First-principles data

SnZnTe2 (Cm) was studied in DFT-r2SCAN, where its density of states within about 0.2 eV of the Fermi level equals 0.213 states/eV per atom and its mean Fermi velocity equals 7.663 10⁵ m/s.

Within DFT-PBE, trigonal ZnGeNAs (P3m1, trigonal) (remark: without LO-TO splitting) is found to have a highest zone-center phonon frequency of 471 cm⁻¹.